DFT results

Within r2SCAN, a tantalum interstitial defect in rhombohedral perovskite AlLaO3 (remark: the guest may have taken a host atom's site; this charge state isn't settled) is found to have a Bader charge of the Ta atom in charge state +5 of 2.99 e and a Bader charge of the Ta atom in charge state +4 of 2.98 e. A tantalum interstitial defect in hafnon (HfO4Si) was studied in r2SCAN (remark: this charge state isn't settled; may be far off, from a poor partition), where its Bader charge of the Ta atom in charge state +5 equals 2.92 e, its Bader charge of the Ta atom in charge state +4 equals 2.56 e, its Bader charge of the Ta atom in charge state +3 equals 2.19 e, its Bader charge of the Ta atom in charge state +2 equals 1.79 e, its Bader charge of the Ta atom in charge state +1 equals 1.42 e and its Bader charge of the Ta atom in charge state 0 equals 1.00 e.